Calculated properties

Formula, Symmetry, Case, Method, Remark, E_form [eV/atom], experiment
CaGa2Si2, "I4/mmm, no. 139", -, PBE, -, -0.15, -
Ga2In2PSb3, "Cm, no. 8", -, PBEsol+D3(BJ), doubtful: it includes the strain energy of another functional's geometry, -0.04, -
Al3As4Ga, "P-43m, no. 215", -, r2SCAN, doubtful: it includes the strain energy of another functional's geometry, -0.59, -
Al4GaIn3N8, "P1, no. 1", -, SevenNet-l3i5+D3(BJ) (machine-learned potential), -, -0.78, -
Ba4SSe3, "Pm-3m, no. 221", -, PBEsol+D3, -, -2.07, -
GaO3Sc, "R32, no. 155", -, PBE, -, -2.63, -
Br6Mg2Sn, "C2/m, no. 12", "2D form, 1 layer thick", PET-MAD-S 1.6+D3(BJ) (machine-learned potential), -, -1.53, -
Cu3Zn, "Pmmm, no. 47", -, MACE-MPA-0 (machine-learned potential), -, -0.05, "Cu3Zn (phase not stated): formation enthalpy -30.1 kJ/mol, or -0.0781 eV/atom (298 K)"
CdO3Sn, "C2/m, no. 12", -, SevenNet-0 (machine-learned potential), -, -1.39, -
Li4B2O5, C2/c, -, LDA, doubtful: it includes the strain energy of another functional's geometry, -2.58, -
NiSe2Zn, "R-3m, no. 166", -, PBE, -, -0.24, -
La3PTe2, I4/mmm, -, r2SCAN, doubtful: it includes the strain energy of another functional's geometry, -1.84, -
BaSrBi5Sb, P4/mmm, -, PBE, -, -0.53, -
AuGaTe2, R3m, -, PET-OMat-S (machine-learned potential), -, -0.19, -
C3Ge3Si2, "P3m1, no. 156", -, PBE, -, 0.43, -
FeMnNi2PdPt3, "Amm2, no. 38", -, LAK, doubtful: it includes the strain energy of another functional's geometry, -0.39, -
GaSbP6, R3m, -, PBEsol, -, -0.02, -
Bi2EuIn2, "P-3m1, no. 164", -, PET-OMat-S (machine-learned potential), -, -0.30, -
Ge2Ni3Ru5Si2, "Pm, no. 6", -, MACE-MPA-0 (machine-learned potential), -, -0.30, -
AuGaLi4Mg2, "R3m, no. 160", -, RPBE+D3, doubtful: it includes the strain energy of another functional's geometry, -0.46, -
HfO2, "Pbca, no. 61", -, r2SCAN, -, -3.92, "HfO2 (monoclinic, P21/c): formation enthalpy -1144.7 kJ/mol, or -3.9547 eV/atom (298 K)"
In2PtSr, "Cmcm, no. 63", -, PET-OMat-S (machine-learned potential), -, -0.68, -
Cl6K2W, "Fm-3m, no. 225", -, PBEsol, -, -1.37, "formation enthalpy -1380 kJ/mol, or -1.589 eV/atom (single crystal, 298 K)"
GeSiW, "I4mm, no. 107", -, PBE, doubtful: it includes the strain energy of another functional's geometry, -0.09, -
SnSi2O6, C2/c, -, MACE-MPA-0 (machine-learned potential), -, -2.53, -
NbTaTe8, "P422, no. 89", -, PBE, -, -0.29, -
Ti3Cr2N5, C2/m, -, PBEsol, -, -1.38, -
Se4Ti3, "P63/m, no. 176", -, PBEsol, doubtful: it includes the strain energy of another functional's geometry, -1.26, -
MgO12Si4Zn3, "C2, no. 5", -, PBE, doubtful: it includes the strain energy of another functional's geometry, -2.36, -
GeS2Se2Sn, "Pm, no. 6", "2D form, 1 layer thick", PET-MAD-S 1.6 (machine-learned potential), doubtful: it includes the strain energy of another functional's geometry, -0.28, -
Ti3Sn2Sb2, C2/m, -, PBE, -, -0.18, -
Ge2AsP, Cm, -, PBE+D3, doubtful: it includes the strain energy of another functional's geometry, -0.01, -